{"compound": "SrIn4Ga3", "space_group": "P4/mmm", "system": "neutral v(Sr), vs. pure elements, 32 atoms/cell", "method": "BEEF-vdW", "remark": "doubtful: it includes the strain energy of another functional's geometry", "E_form [eV]": 1.7}
{"compound": "Ca3Y", "space_group": "P4/nmm", "system": "neutral v(Y), in the calcium-rich limit, using a cell of 32 atoms", "method": "GAM", "remark": "doubtful: it includes the strain energy of another functional's geometry", "E_form [eV]": 2.9}
{"compound": "HfZr2NbZn8", "space_group": "Cm", "system": "neutral Hf(Zn) (site 3 of 4), vs. pure elements, 36 atoms/cell", "method": "GGA-PBEsol", "E_form [eV]": 0.8}
{"compound": "BaTiN2", "space_group": "P4/nmm", "system": "neutral H(i), vs. pure elements, 32 atoms/cell", "method": "GGA-PBEsol", "E_form [eV]": 0.5}
{"compound": "B5N3P2", "space_group": "Imm2", "system": "neutral B vacancy (next to 3 N), 70-atom cell, from the pure elements", "method": "r2SCAN meta-GGA", "E_form [eV]": 2.5}
{"compound": "CsSrF3", "space_group": "P4/mbm", "system": "neutral v(F) (2-fold site), vs. pure elements, 30 atoms/cell", "method": "GGA-PBEsol", "E_form [eV]": 6.2}
{"compound": "Hf6MnZn5", "space_group": "Immm", "system": "neutral v(Hf) (next to 6 Hf, 1 Mn and 7 Zn), vs. pure elements, 24 atoms/cell", "method": "r2SCAN meta-GGA", "E_form [eV]": 2.2}
{"compound": "ordered YPt2In0.5Ga1.5", "space_group": "P-4m2", "system": "neutral Y(Ga) (8-fold site), vs. pure elements, 30 atoms/cell", "method": "MS-PBEl", "remark": "doubtful: it includes the strain energy of another functional's geometry", "E_form [eV]": 0.2}
{"compound": "Sc2PtPd", "space_group": "Fm-3m", "system": "neutral Pd(Pt), vs. pure elements, 32 atoms/cell", "method": "r2SCAN+SOC", "E_form [eV]": 0.9}
{"compound": "W8Mo", "space_group": "I4/mmm", "system": "neutral N(i), in the tungsten-rich limit, using a cell of 27 atoms", "method": "PET-OMAD-S (machine-learned potential)", "E_form [eV]": 0.7}
{"compound": "Ti4PdS8", "space_group": "F-43m", "system": "neutral v(Pd), vs. pure elements, 52 atoms/cell", "method": "HSE06 hybrid DFT", "remark": "doubtful: it includes the strain energy of another functional's geometry", "E_form [eV]": 0.1}
{"compound": "MgCu6O8", "space_group": "Fm-3m", "system": "neutral O(i), vs. pure elements, 30 atoms/cell", "method": "GGA-PBEsol", "E_form [eV]": 0.9}
{"compound": "CsNaSe", "space_group": "P4/nmm", "system": "neutral Se(i), vs. pure elements, 24 atoms/cell", "method": "vdW-DF-cx", "remark": "doubtful: it includes the strain energy of another functional's geometry", "E_form [eV]": 0.6}
{"compound": "PtAu15", "space_group": "P-6m2", "system": "neutral Pt(Au) (site 5 of 5), in the platinum-rich limit, using a cell of 32 atoms", "method": "BEEF-vdW", "remark": "doubtful: it includes the strain energy of another functional's geometry", "E_form [eV]": 0.0}
{"compound": "FrK2CrO4", "space_group": "I-42m", "system": "neutral Cr vacancy, 32-atom cell, from the pure elements", "method": "HSE06 hybrid DFT", "remark": "doubtful: it includes the strain energy of another functional's geometry", "E_form [eV]": 12.6}
{"compound": "Hf3S4Te2", "space_group": "P-3m1", "system": "neutral H(i), vs. pure elements, 36 atoms/cell", "method": "rVV10", "E_form [eV]": 0.9}
{"compound": "CsLiMgS2", "space_group": "I-4m2", "system": "neutral v(Li), vs. pure elements, 25 atoms/cell", "method": "HSE06 hybrid DFT", "remark": "doubtful: it includes the strain energy of another functional's geometry", "E_form [eV]": 4.1}
{"compound": "In2AlTe4", "space_group": "I-42m", "system": "neutral Al(i), vs. pure elements, 28 atoms/cell", "method": "TM", "remark": "doubtful: it includes the strain energy of another functional's geometry", "E_form [eV]": 1.2}
{"compound": "TiRhP", "space_group": "P31m", "system": "neutral Rh(Ti), vs. pure elements, 27 atoms/cell", "method": "SCAN+rVV10", "remark": "doubtful: it includes the strain energy of another functional's geometry", "E_form [eV]": 2.0}
{"compound": "YScAgIn", "space_group": "F-43m", "system": "neutral Sc vacancy, 32-atom cell, from the pure elements", "method": "r2SCAN+SOC", "E_form [eV]": 1.8}
{"compound": "LaAuGa2", "space_group": "R-3m", "system": "neutral v(La), vs. pure elements, 32 atoms/cell", "method": "HSE06 hybrid DFT", "remark": "doubtful: it includes the strain energy of another functional's geometry", "E_form [eV]": 4.0}
{"compound": "CuI2O6", "space_group": "P21/m", "system": "neutral v(O) (site 3 of 4), vs. pure elements, 36 atoms/cell", "method": "r2SCAN+rVV10", "E_form [eV]": 2.0}
{"compound": "CdHgZnS3", "space_group": "P1", "system": "neutral Hg(S) (site 1 of 4), vs. pure elements, 24 atoms/cell", "method": "PET-OMAD-S+D3(BJ) (machine-learned potential)", "E_form [eV]": 2.2}
{"compound": "Mg5HfAg4", "space_group": "P4/mmm", "system": "neutral v(Hf), vs. pure elements, 40 atoms/cell", "method": "r2SCAN meta-GGA", "E_form [eV]": 1.8}
{"compound": "Ga5AlPSb5", "space_group": "P1", "system": "neutral P(Ga) (site 3 of 5), vs. pure elements, 24 atoms/cell", "method": "r2SCAN meta-GGA", "E_form [eV]": 2.1}
{"compound": "HfSnSSe3", "space_group": "P3m1", "system": "neutral Se vacancy (site 1 of 6), 36-atom cell, from the pure elements", "method": "r2SCAN+D3(BJ)+SOC", "remark": "doubtful: it includes the strain energy of another functional's geometry", "E_form [eV]": 1.6}
{"compound": "Ti2NbSi6", "space_group": "C222", "system": "neutral v(Si) (14-fold site), vs. pure elements, 36 atoms/cell", "method": "HSE06 hybrid DFT", "remark": "doubtful: it includes the strain energy of another functional's geometry", "E_form [eV]": 3.1}
{"compound": "ordered GaSe0.375S0.625", "space_group": "P3m1", "system": "neutral v(S) (site 3 of 5), vs. pure elements, 48 atoms/cell", "method": "DFT-LDA", "remark": "doubtful: it includes the strain energy of another functional's geometry", "E_form [eV]": 3.4}
{"compound": "Cd6HgS6Se", "space_group": "R3m", "system": "neutral v(S) (site 1 of 6), vs. pure elements, 42 atoms/cell", "method": "MACE-MPA-0 (machine-learned potential)", "E_form [eV]": 1.5}
{"compound": "Nb13Au3", "space_group": "Pmmm", "system": "neutral C interstitial, 32-atom cell, Nb-rich", "method": "r2SCAN meta-GGA", "remark": "doubtful", "E_form [eV]": 0.5}
{"compound": "Li3VOF5", "space_group": "P1", "system": "neutral Va(Li) (site 2 of 3), vs. pure elements, 30 atoms/cell", "method": "MS-B86bl", "remark": "doubtful: it includes the strain energy of another functional's geometry", "E_form [eV]": 3.7}
{"compound": "Mo3Cu4Al4", "space_group": "Cm", "system": "neutral v(Al) (site 1 of 4), vs. pure elements, 33 atoms/cell", "method": "PET-OMat-S (machine-learned potential)", "E_form [eV]": 2.4}